compound & symmetry & method & remark & mixing enthalpy with respect to I-42m Li$_{2}$AcBS$_{4}$ and I-42m Li$_{2}$AcBSe$_{4}$ [meV atom⁻¹] \\
\hline
AcBLi$_{2}$S$_{3}$Se & No. 8 & PBEsol+SOC & doubtful: it includes the strain energy of another functional's geometry & 2.855 \\
AcBLi$_{2}$S$_{2}$Se$_{2}$ & No. 42 & PBEsol+SOC & doubtful: it includes the strain energy of another functional's geometry & 0.480 \\